Computed values

AuAg4 [R-3m], (10-11) facet, 9.9 Å film; PBEsol; surface energy σ: 1.16 J/m^2
ilmenite-type ZnGeO3 [R-3], (10-11) surface, 4.1 Å film; HSE06; surface energy σ: 0.82 J/m^2
Y3ZnGa2 [P4/mmm], (110) facet, 7.4 Å film; HSE12s (remark: doubtful: it includes the strain energy of another functional's geometry); surface energy σ: 1.13 J/m^2
MnAgZn [P4/nmm], (100) facet, 4.2 Å film; PET-OMat-S (machine-learned potential); surface energy σ: 1.34 J/m^2
BeZnTe2 [Cm], (010) facet, 10.3 Å film; WC (remark: doubtful: it includes the strain energy of another functional's geometry); surface energy σ: 0.39 J/m^2
RbBS3 [P21/c], (001) surface, 11.2 Å film; HSE06; surface energy σ: 0.31 J/m^2
Ti5NbRu6 [Immm], (001) surface, 13.0 Å film; PET-MAD-S 1.6 (machine-learned potential); surface energy σ: 2.67 J/m^2
K2CuNbSe4 [Fddd], (010) surface, 16.7 Å film; PET-OMAD-S+D3(BJ) (machine-learned potential); surface energy σ: 0.48 J/m^2